First-principles data

## TaGa2Co [F222]
MACE-MPA-0 (machine-learned potential) results
remark: doubtful: the cell and its end members may not have kept one structure
TaCo3–TaGa3 mixing energy (I4/mmm endmembers as reference): 56.26 meV per atom

## TaGaCo2 [I4/mmm, #139]
MACE-MPA-0 (machine-learned potential) results
remark: doubtful: the cell and its end members may not have kept one structure
TaCo3–TaGa3 mixing energy (I4/mmm endmembers as reference): -203.2 meV per atom